Computed values

We ran r²SCAN on r²SCAN+rVV10 geometries on a surface Ga atom (bonded to 3 N, and to Cl of the adsorbate; 0.1 Å below the adsorbate-free surface's top heavy atom; one of 2 alike) beside intact adsorbed ZrCl4 on bare, unpassivated (10-10) GaN (adsorbate coverage of 1.01 per nm²) and found that its Bader effective charge of gallium in the ground state is 1.60 e and its final-state Bader charge of Ga, including the core-hole charge is 1.88 e.